Simulation summary

otherwise adsorbate-free Si(001)(2×1), band of the Si-H stretch of SiH bonded to Ge and two Si (one mode per cell) at the reacting site before the step H* + Cl* → HCl(g) (at the two atoms of one dimer (Si-H and Ge-Cl)), 2.4 nm² cell by rev-vdW-DF2 => harmonic wavenumber 2102 cm-1
(101) surface of α-cristobalite SiO2 with 4.9 Q³ silanols/nm², band of the O-H stretch of OH bonded to Hf (the 2nd highest in wavenumber of 3 such; one mode per cell) at the reacting site before the step Hf-O-H* + SiH3(NiPr2) → Hf-O-SiH3* + HNiPr2 (earlier: HfCl4 binds at O-H and loses Cl as HCl, then H2O replaces the grafted group's Cl with OH, releasing HCl (three times)), 1.6 nm² cell by r²SCAN+rVV10 (remark: such values missed their lab check in r2SCAN+rVV10) => harmonic wavenumber 3852 cm-1, anharmonic wavenumber (Morse estimate) 3667 cm-1, harmonic wavenumber with D in place of H 2806 cm-1